Calculated properties

Formula  Space group  Theory  net magnetic moment μ [μ_B/atom]
cesium auride  Pnma  r2SCAN+rVV10  0.00
ZnIBr  Pmmn  r2SCAN+D4  0.00
CdHgMg  I4mm  r²SCAN  0.00
OsFeTi2  Fm-3m  r²SCAN  0.00
Ir3Se8  R-3  r²SCAN  0.00
potassium bismuth sulfide  P21/c  r2SCAN+rVV10  0.00
IrRhO4  P21/c  GGA-PBEsol  0.00
bismuth(III) sulfide  R-3m  r2SCAN+D4  0.00
Sr2As  I4/mmm  r2SCAN+rVV10  0.00
Th5In3  P63/mcm  r²SCAN  0.00
Bi2Pd2Cs  I4/mmm  r2SCAN+rVV10  0.00
LiPt2Al  P4/mmm  r²SCAN  0.00